DFT results

When Sr2ZnInO5 [Cmc2_1] is calculated with r2SCAN shifted to the HSE06 gap, the n_a(589 nm) is 2.15, the n (E ∥ b, λ = 589 nm) is 2.94 and the index of refraction for c-polarized light (589 nm) is 2.29.
When BaZnCm2S5 [I4/mcm] is calculated with r2SCAN shifted to the HSE06 gap, the ordinary index n_o at 589 nm (E ⊥ c) is 2.78 and the index of refraction for c-polarized light (589 nm) is 2.71.
We ran r2SCAN+rVV10 shifted to the HSE06 gap on C9H19O4PSi [P2_1] and found that its refractive index n for 589 nm light polarised nearly normal to the b–c plane is 1.57, its n (E ∥ b, λ = 589 nm) is 1.57 and its index of refraction at 589 nm for light polarized 3° from the c-axis is 1.70.
When HgP2 [P6_3/mmc] is calculated with r2SCAN+rVV10 shifted to the HSE06 gap, the ordinary index n_o at 589 nm (E ⊥ c) is 3.60 and the index of refraction for c-polarized light (589 nm) is 3.44.
When TlSrBr2Cl [Cmcm] is calculated with r2SCAN+rVV10 shifted to the HSE06 gap, the n_a(589 nm) is 1.96, the n (E ∥ b, λ = 589 nm) is 1.94 and the index of refraction for c-polarized light (589 nm) is 1.95.
We ran r2SCAN+rVV10 shifted to the HSE06 gap on ScSeCl [Pmmn] and found that its n_a(589 nm) is 2.55, its n (E ∥ b, λ = 589 nm) is 2.83 and its index of refraction for c-polarized light (589 nm) is 2.32.
When C8H16N2O3 [P-1] is calculated with r2SCAN+rVV10 shifted to the HSE06 gap, the refractive index at 589 nm for light polarized at 9° to a is 1.56, the index of refraction at 589 nm for light polarized 47° from the c-axis is 1.62 and the n (λ = 589 nm, E at 45° to b) is 1.67.
When LiSr3MoO6 [C2/c] is calculated with r2SCAN+U shifted to the HSE06 gap, the refractive index at 589 nm for light polarized at 18° to a is 1.79, the n (E ∥ b, λ = 589 nm) is 1.93 and the index of refraction at 589 nm for light polarized 14° from the c-axis is 2.10.
We ran r2SCAN+U shifted to the HSE06 gap on Sr2CrSbO6 [C2/m] and found that its n (λ = 589 nm, E at 8° to b) is 2.00, its refractive index n for 589 nm light polarised nearly normal to the b–c plane is 2.00 and its index of refraction at 589 nm for light polarized 8° from the c-axis is 2.01.
We ran r2SCAN shifted to the HSE06 gap on CmOCl [P4/nmm] and found that its ordinary index n_o at 589 nm (E ⊥ c) is 2.08 and its index of refraction for c-polarized light (589 nm) is 2.04.
We ran r2SCAN+rVV10 shifted to the HSE06 gap on Tm2(C2O4)3·6H2O [P-1] and found that its n (λ = 589 nm, E at 49° to b) is 1.53, its refractive index along c* at a wavelength of 589 nm is 1.67 and its refractive index at 589 nm for light polarized at 40° to a is 1.68.
When Fr2SnAt2Cl2 [I4/mmm] is calculated with r2SCAN shifted to the HSE06 gap+SOC, the ordinary index n_o at 589 nm (E ⊥ c) is 2.34 and the index of refraction for c-polarized light (589 nm) is 2.67.
When NaVO2F2 [P2_1] is calculated with r2SCAN shifted to the HSE06 gap, the refractive index at 589 nm for light polarized at 16° to a is 1.65, the index of refraction at 589 nm for light polarized 36° from the c-axis is 1.96 and the n (E ∥ b, λ = 589 nm) is 2.08.
We ran r2SCAN+rVV10 shifted to the HSE06 gap on Rb2Tl2PbBr6 [C2/m] and found that its index of refraction at 589 nm for light polarized 32° from the c-axis is 1.99, its refractive index at 589 nm for light polarized at 52° to a is 2.05 and its n (E ∥ b, λ = 589 nm) is 2.06.
We ran r2SCAN+U+rVV10 shifted to the HSE06 gap on CaMn2Cl6 [C2/m] and found that its index of refraction at 589 nm for light polarized 20° from the c-axis is 1.77, its refractive index at 589 nm for light polarized at 20° to a is 1.80 and its n (E ∥ b, λ = 589 nm) is 1.81.
When GdMgFe2O6 [P1] is calculated with r2SCAN+U shifted to the HSE06 gap, the n (λ = 589 nm, E at 41° to b) is 2.29, the refractive index at 589 nm for light polarized at 44° to a is 3.01 and the index of refraction at 589 nm for light polarized 32° from the c-axis is 3.38.
When SrAgF6 [P-1] is calculated with r2SCAN shifted to the HSE06 gap, the n (λ = 589 nm, E at 30° to b) is 2.05, the refractive index at 589 nm for light polarized at 37° to a is 2.22 and the index of refraction at 589 nm for light polarized 45° from the c-axis is 2.79.
We ran r2SCAN shifted to the HSE06 gap on Na2PdCl4 (sodium tetrachloropalladate(II)) [P4/ncc] and found that its ordinary index n_o at 589 nm (E ⊥ c) is 1.89 and its index of refraction for c-polarized light (589 nm) is 1.62.
When Sr4IrO6 [R-3c] is calculated with r2SCAN shifted to the HSE06 gap, the ordinary index n_o at 589 nm (E ⊥ c) is 1.21 and the index of refraction for c-polarized light (589 nm) is 1.78.
We ran r2SCAN+rVV10 shifted to the HSE06 gap on C9H14O2 [P2_1] and found that its refractive index at 589 nm for light polarized at 33° to a is 1.58, its index of refraction at 589 nm for light polarized 28° from the c-axis is 1.63 and its n (E ∥ b, λ = 589 nm) is 1.65.
When NiMn2Cl6 [C2/m] is calculated with r2SCAN+U+rVV10 shifted to the HSE06 gap, the refractive index at 589 nm for light polarized at 30° to a is 1.83, the n (E ∥ b, λ = 589 nm) is 1.89 and the index of refraction at 589 nm for light polarized 44° from the c-axis is 1.89.
We ran r2SCAN+rVV10 shifted to the HSE06 gap on TlYBr4 [C2/m] and found that its refractive index at 589 nm normal to the bc plane is 1.97, its n (E ∥ b, λ = 589 nm) is 2.01 and its index of refraction for c-polarized light (589 nm) is 2.10.
We ran r2SCAN shifted to the HSE06 gap on NaEuPS4 [P2_1/m] and found that its index of refraction at 589 nm for light polarized 30° from the c-axis is 2.17, its n (E ∥ b, λ = 589 nm) is 2.31 and its refractive index at 589 nm for light polarized at 15° to a is 2.32.
We ran r2SCAN shifted to the HSE06 gap on AgTi4(PO4)6 [P-1] and found that its refractive index at 589 nm for light polarized at 14° to a is 1.62, its index of refraction at 589 nm for light polarized 21° from the c-axis is 1.71 and its n (λ = 589 nm, E at 32° to b) is 1.85.
When Na2MnAlS4 [I-4] is calculated with r2SCAN shifted to the HSE06 gap, the ordinary index n_o at 589 nm (E ⊥ c) is 2.34 and the index of refraction for c-polarized light (589 nm) is 2.29.
When C18H16BNO4 [Cc] is calculated with r2SCAN+rVV10 shifted to the HSE06 gap, the refractive index at 589 nm for light polarized at 31° to a is 1.67, the n (E ∥ b, λ = 589 nm) is 1.85 and the index of refraction at 589 nm for light polarized 30° from the c-axis is 1.91.
We ran r2SCAN shifted to the HSE06 gap on NbVO5 [P2_1/c] and found that its index of refraction at 589 nm for light polarized 4° from the c-axis is 2.22, its refractive index n for 589 nm light polarised nearly normal to the b–c plane is 2.23 and its n (E ∥ b, λ = 589 nm) is 2.23.
When Ta3TeI7 [P6_3mc] is calculated with r2SCAN+rVV10 shifted to the HSE06 gap, the ordinary index n_o at 589 nm (E ⊥ c) is 3.06 and the index of refraction for c-polarized light (589 nm) is 2.81.
When Nd3ReO7 [Cmcm] is calculated with r2SCAN shifted to the HSE06 gap, the n_a(589 nm) is 1.80, the n (E ∥ b, λ = 589 nm) is 2.03 and the index of refraction for c-polarized light (589 nm) is 2.47.
We ran r2SCAN+rVV10 shifted to the HSE06 gap on NdSmBr3 [C2/m] and found that its refractive index at 589 nm for light polarized at 57° to a is 2.39, its index of refraction at 589 nm for light polarized 29° from the c-axis is 2.37 and its n (E ∥ b, λ = 589 nm) is 3.78.
When HgGa4As4Se [R3m] is calculated with r2SCAN+rVV10 shifted to the HSE06 gap, the ordinary index n_o at 589 nm (E ⊥ c) is 3.71 and the index of refraction for c-polarized light (589 nm) is 3.86.
When CsVP2O7 [P2_1/c] is calculated with r2SCAN+U shifted to the HSE06 gap, the refractive index at 589 nm for light polarized at 14° to a is 1.67, the n (E ∥ b, λ = 589 nm) is 1.72 and the index of refraction at 589 nm for light polarized 29° from the c-axis is 1.73.